Calculated properties

Within HSE, the F<sub>O</sub>–Al<sub>Ge</sub> pair in α-quartz GeO<sub>2</sub> (P3<sub>1</sub>21, No. 152) (charge -1, spin 1/2, about C1 symmetry, nucleus: F with 1 Al at 1.73 Å, part of the defect, 2.29 Å from the atom with the most spin) (remark: this charge is never the stable one; in a test radical the isotropic part was over 25% off the all-electron value) is found to have a principal ¹⁹F hyperfine value (smallest in size) of 631 MHz, a principal ¹⁹F hyperfine value (middle in size) of 632 MHz, a principal ¹⁹F hyperfine value (largest in size) of 1160 MHz and a core-polarization part of the isotropic ¹⁹F hyperfine coupling of -110 MHz.
The Ti<sub>Hf</sub>–F<sub>O</sub> pair in HfZrO<sub>4</sub> (Pc, No. 7) (polar orthorhombic phase, Hf and Zr in alternate (001) planes, charge -1, spin 1, on the O site with 2 Hf and 1 Zr at a mean 2.11 Å, about C1 symmetry, nucleus: F with 1 Ti at 2.19 Å, 1 Hf at 2.23 Å, 1 Zr at 2.24 Å and 1 O at 2.47 Å, part of the defect, 2.19 Å from the atom with the most spin) was studied in HSE (remark: in a test radical the isotropic part was over 25% off the all-electron value), where its principal ¹⁹F hyperfine value (smallest in size) equals 2.31 MHz, its principal ¹⁹F hyperfine value (middle in size) equals -2.95 MHz, its principal ¹⁹F hyperfine value (largest in size) equals -9.70 MHz and its core-polarization part of the isotropic ¹⁹F hyperfine coupling equals -2.31 MHz.
The Hf<sub>Y</sub>–F<sub>O</sub> pair in bixbyite Y<sub>2</sub>O<sub>3</sub> (charge -2, spin 1, on the Y site with 6 O at a mean 2.28 Å, about C1 symmetry, nucleus: F with 4 Y at 2.28 to 2.43 Å and 3 O at 2.56 to 2.61 Å, part of the defect, 4.16 Å from the atom with the most spin) was studied in HSE (remark: in a test radical the isotropic part was over 25% off the all-electron value), where its principal ¹⁹F hyperfine value (smallest in size) equals 15.4 MHz, its principal ¹⁹F hyperfine value (middle in size) equals 16.4 MHz, its principal ¹⁹F hyperfine value (largest in size) equals 27.3 MHz and its core-polarization part of the isotropic ¹⁹F hyperfine coupling equals -1.73 MHz.